At the HISS level, interstitial-type O defect near the boundary of non-crystalline ZrO$_2$ on non-crystalline Al$_2$O$_3$ (1.2 Å into the amorphous Al2O3 from interface 2, bonded to 1 Al + 1 O + 1 Zr at charge 0, bonded to 2 Al + 1 Zr at charge -2) (remark: one site in one model; shallow levels aren't counted; the defect moves or rebonds away from this site; its depth differs with its charge) shows a thermodynamically stable charge state with E$_F$ at the valence band maximum of amorphous ZrO$_2$ of 0.00 e and a stable charge state at the CBM of amorphous ZrO$_2$ of -2 e.